crystal & space group & method & net magnetic moment [μB/atom] \\
\hline
Cs3WO4F & I4/mcm & r2SCAN & 0.00 \\
Nb3Rh2Bi2 & I4/mmm & r2SCAN+rVV10 & 0.00 \\
Li3Mg2SbTe2 & R3m & r2SCAN & 0.00 \\
CsAg(NO3)2 & C2/m & r2SCAN & 0.00 \\
SrIr2B2 & I4/mmm & PBE & 0.00 \\
NbSe2Br2 & P-1 & r2SCAN+rVV10 & 0.00 \\
SrRhGe3 & I4mm & r2SCAN & 0.00 \\
CoIrCl6 & F222 & r2SCAN+rVV10 & 0.00 \\
SrLaPt & Cmcm & PBE & 0.00 \\
Sc2Rh3Ir & P6_3/mmc & r2SCAN & 0.00 \\
HfP2 & Pnma & r2SCAN & 0.00 \\
Tl3SbO3 & P213 & r2SCAN+rVV10 & 0.00 \\
Ba3Ir4Ge4 & I-43m & r2SCAN+rVV10 & 0.00 \\
LaIr3Al2 & P6/mmm & PBE & 0.00 \\
Ca3Zr2Ta2N8 & C2/m & r2SCAN & 0.00 \\
ZrCoSn & P-62m & r2SCAN & 0.00 \\